Computed values

LiCaBO3 (Pbca, orthorhombic)
functional: r2SCAN
occupation n_2p per B atom: 1.1
VBM-referenced center of mass of the occupied B 2p partial DOS: -4.13 eV
occupation n_2p per O atom: 5.1
VBM-referenced center of mass of the occupied O 2p partial DOS: -2.38 eV

MnNbVO6 (Cm, monoclinic)
functional: r2SCAN+U
occupation n_2p per O atom: 4.9
VBM-referenced center of mass of the occupied O 2p partial DOS: -3.64 eV

CaPd2F11 (I4/mcm, tetragonal)
functional: r2SCAN
occupation n_4d per Pd atom: 7.4
DOS-weighted average of E − EF over occupied Pd 4d states: -3.88 eV
occupation n_2p per F atom: 5.5
DOS-weighted average of E − EF over occupied F 2p states: -2.51 eV

Zr3Cu2Al4 (C2/m, monoclinic)
functional: r2SCAN
occupation n_4d per Zr atom: 3.2
DOS-weighted average of E − EF over occupied Zr 4d states: -1.91 eV
occupation n_3d per Cu atom: 9.7
DOS-weighted average of E − EF over occupied Cu 3d states: -3.33 eV
occupation n_3p per Al atom: 2.4
DOS-weighted average of E − EF over occupied Al 3p states: -2.70 eV

Ra2AmWO6 (Fm-3m, cubic)
functional: r2SCAN+U
occupation n_6d per Am atom: 1.2
DOS-weighted average of E − EF over occupied Am 6d states: -5.16 eV
occupation n_5f per Am atom: 6.5
DOS-weighted average of E − EF over occupied Am 5f states: -0.45 eV
occupation n_5d per W atom: 3.1
DOS-weighted average of E − EF over occupied W 5d states: -6.17 eV

PuAgCd (P-6m2)
functional: r2SCAN
occupation n_6d per Pu atom: 2.9
DOS-weighted average of E − EF over occupied Pu 6d states: -2.26 eV
occupation n_5f per Pu atom: 5.5
DOS-weighted average of E − EF over occupied Pu 5f states: -1.10 eV
occupation n_4d per Ag atom: 9.8
DOS-weighted average of E − EF over occupied Ag 4d states: -4.91 eV

TiVGaN (P-3m1)
functional: r2SCAN
occupation n_3d per Ti atom: 2.7
DOS-weighted average of E − EF over occupied Ti 3d states: -2.71 eV
occupation n_3d per V atom: 3.8
DOS-weighted average of E − EF over occupied V 3d states: -2.59 eV
occupation n_4s per Ga atom: 1.2
DOS-weighted average of E − EF over occupied Ga 4s states: -6.63 eV

CaY2GeC (P4/mmm, tetragonal)
functional: r2SCAN
occupation n_4d per Y atom: 1.9
occupation n_4s per Ge atom: 1.5
DOS-weighted average of E − EF over occupied Ge 4s states: -7.81 eV
occupation n_4p per Ge atom: 3.6
DOS-weighted average of E − EF over occupied Ge 4p states: -1.63 eV
occupation n_2p per C atom: 3.6